DFT results

At the ωB97M-V/SMD//B3LYP-D4 level, the first transition state in the aqueous cleavage of the In-N bond of In(OH)F(H2O)-NHIn(OH)2(H2O) (a cluster model of InN) by HCl (3 further explicit waters, etchant at 1 mol/L, its parts already together, a path on which the metal first binds the new group; at this point: In-Cl forms) (remark: the vibrations don't confirm a saddle) shows a In-Cl Wiberg bond order (forming bond) of 0.35.